Simulation summary

## R-3m PtCoO2(11-20) on P63mc BeO(11-20)
r2SCAN+rVV10 with HSE06 band edges results
remark: this method failed a lab check: a barrier's change between two metals on one substrate
electron barrier: 5.80 eV
hole barrier: 3.80 eV

## CoSi on Ge(111)
r2SCAN with HSE06 band edges results
electron barrier: 0.598 eV
hole barrier: 0.0545 eV

## monolayer WSe2 on Mo(100)
r2SCAN+rVV10 with HSE06 band edges results
remark: this method failed a lab check: a barrier's change between two contacts, against spectra
electron barrier: 0.653 eV
hole barrier: 1.10 eV

## Fm-3m HfC(100) on P63/mmc WSe2(0001)
r2SCAN+rVV10 with HSE06 band edges results
remark: this method failed a lab check: a barrier's change between two metals on one substrate
electron barrier: 0.455 eV
hole barrier: 0.961 eV

## Co2Si(100) contact to InTaO4(010)
r2SCAN+rVV10 with HSE06 band edges results
remark: this method failed a lab check: a barrier's change between two metals on one substrate
electron barrier: 1.69 eV
hole barrier: 3.67 eV

## ZrSi2 on BP(001)
r2SCAN with HSE06 band edges results
remark: this method failed a lab check: a barrier's change between two contacts on one III–V crystal; this method failed a lab check: a barrier's change between two nitrides or other such compounds on Si or Ge
electron barrier: 1.37 eV
hole barrier: 0.582 eV

## Fe(110) on KBr(110) (rock salt structure)
r2SCAN+rVV10 with HSE06 band edges results
electron barrier: 1.94 eV

## P4132 Ta3Al2C(100) on Immm Rb2PtS2(001)
r2SCAN+rVV10 with HSE06 band edges results
remark: this method failed a lab check: a barrier's change between two metals on one substrate
electron barrier: 0.625 eV
hole barrier: 1.78 eV

## Fm-3m Pd(111) on Pmc21 InGaN2(010) [wurtzite (10-10)], fit 3
r2SCAN+rVV10 with HSE06 band edges results
remark: this method failed a lab check: a barrier's change between two metals on one substrate
electron barrier: 0.518 eV
hole barrier: 1.08 eV

## YSb contact on AlSb(001)
r2SCAN with HSE06 band edges results
remark: this method failed a lab check: a barrier's change between two contacts on one III–V crystal; this method failed a lab check: a barrier's change between two nitrides or other such compounds on Si or Ge
electron barrier: 1.46 eV
hole barrier: 0.115 eV

## RuAl(110) contact to K2S(110)
r2SCAN+rVV10 with HSE06 band edges results
remark: this method failed a lab check: a barrier's change between two metals on one substrate
electron barrier: 0.453 eV
hole barrier: 2.90 eV

## Mo contact on AlGaAs2(001)
r2SCAN with HSE06 band edges results
remark: this method failed a lab check: a barrier's change between two contacts on one III–V crystal; this method failed a lab check: a barrier's change between two nitrides or other such compounds on Si or Ge
electron barrier: 0.975 eV
hole barrier: 0.764 eV

## ScSe(100) contact to GaP(100)
r2SCAN+rVV10 with HSE06 band edges results
remark: this method failed a lab check: a barrier's change between two metals on one substrate
electron barrier: 0.797 eV
hole barrier: 1.42 eV

## Cu(100) contact to Sr3SiO5(100)
r2SCAN+rVV10 with HSE06 band edges results
remark: this method failed a lab check: a barrier's change between two metals on one substrate
electron barrier: 3.18 eV
hole barrier: 2.43 eV

## CoSi2(111) contact to hexagonal CdS(11-20)
r2SCAN+rVV10 with HSE06 band edges results
remark: this method failed a lab check: a barrier's change between two metals on one substrate
electron barrier: 0.242 eV
hole barrier: 1.95 eV

## α-FeSi2 contact on Si(110)
r2SCAN with HSE06 band edges results
electron barrier: 0.525 eV
hole barrier: 0.594 eV
observed: FeSi2 on Si: Schottky barrier for electrons = 0.84 eV ((111) face, 298 K, n-type Si, tetragonal alpha-FeSi2, probably inhomogeneous contact, ideality 1.3-1.5, current-voltage)

## Nb(110) on CaF2(111) (fluorite structure)
r2SCAN+rVV10 with HSE06 band edges results
electron barrier: 2.81 eV

## Fm-3m PtSn2(110) on F-43m AlSb(110)
r2SCAN+rVV10 with HSE06 band edges results
remark: this method failed a lab check: a barrier's change between two metals on one substrate
electron barrier: 1.04 eV
hole barrier: 0.513 eV

## VIr3(110) contact to ErNiSb(110)
r2SCAN+rVV10 with HSE06 band edges results
remark: this method failed a lab check: a barrier's change between two metals on one substrate; 4f levels left out
electron barrier: 0.217 eV
hole barrier: 0.181 eV

## FePt(001) contact to Ge(100)
r2SCAN+rVV10 with HSE06 band edges results
remark: this method failed a lab check: a barrier's change between two metals on one substrate
electron barrier: 0.581 eV
hole barrier: 0.0902 eV

## Pnnm PtGe2(010) on P21/c ZrO2(11-1)
r2SCAN+rVV10 with HSE06 band edges results
remark: this method failed a lab check: a barrier's change between two metals on one substrate
electron barrier: 1.34 eV
hole barrier: 3.86 eV

## Rh2Ge contact on InGaAs2(001)
r2SCAN with HSE06 band edges results
remark: this method failed a lab check: a barrier's change between two contacts on one III–V crystal; this method failed a lab check: a barrier's change between two nitrides or other such compounds on Si or Ge
electron barrier: 0.0617 eV
hole barrier: 0.457 eV

## Nd(0001) contact to CaZnF4(112)
r2SCAN+rVV10 with HSE06 band edges results
remark: this method failed a lab check: a barrier's change between two metals on one substrate; 4f levels left out
electron barrier: 0.440 eV
hole barrier: 7.38 eV

## 1L-antimonene supported on Cr(110)
r2SCAN+rVV10 with HSE06 band edges results
remark: this method failed a lab check: a barrier's change between two contacts, against spectra
electron barrier: 0.812 eV
hole barrier: 0.657 eV

## Hf2Ge(211) contact to RbTbS2(0001)
r2SCAN+rVV10 with HSE06 band edges results
remark: this method failed a lab check: a barrier's change between two metals on one substrate; 4f levels left out
electron barrier: 2.85 eV
hole barrier: 0.276 eV

## Pa-3 PdSb2(100) on P4/nmm LaOF(001)
r2SCAN+rVV10 with HSE06 band edges results
remark: this method failed a lab check: a barrier's change between two metals on one substrate
electron barrier: 3.62 eV
hole barrier: 2.78 eV

## Co2Si(100) contact to hexagonal CdSe(11-20)
r2SCAN+rVV10 with HSE06 band edges results
remark: this method failed a lab check: a barrier's change between two metals on one substrate
electron barrier: -0.137 eV
hole barrier: 1.59 eV

## 1L-ZrS3 supported on HfSiS
r2SCAN+rVV10 with HSE06 band edges results
remark: this method failed a lab check: a barrier's change between two contacts, against spectra
electron barrier: 0.162 eV
hole barrier: 1.86 eV

## Mo(110) contact to CdTe(110)
r2SCAN+rVV10 with HSE06 band edges results
remark: this method failed a lab check: a barrier's change between two metals on one substrate
electron barrier: -0.0771 eV
hole barrier: 1.37 eV
observed: Mo on CdTe: Schottky barrier for holes = 0.51 eV (film, back contact of CdTe solar cell, highest value found, J-V-T)

## Nb contact on ZnS(001)
r2SCAN with HSE06 band edges results
remark: this method failed a lab check: a barrier's change between two contacts on one III–V crystal; this method failed a lab check: a barrier's change between two nitrides or other such compounds on Si or Ge
electron barrier: 1.16 eV
hole barrier: 2.20 eV

## ZrGe2 contact on CdS(0001)
r2SCAN with HSE06 band edges results
remark: this method failed a lab check: a barrier's change between two contacts on one III–V crystal; this method failed a lab check: a barrier's change between two nitrides or other such compounds on Si or Ge
electron barrier: -0.381 eV
hole barrier: 2.54 eV

## 1L-PdSe2 supported on HfSiS
r2SCAN+rVV10 with HSE06 band edges results
remark: this method failed a lab check: a barrier's change between two contacts, against spectra
electron barrier: 0.996 eV
hole barrier: 1.25 eV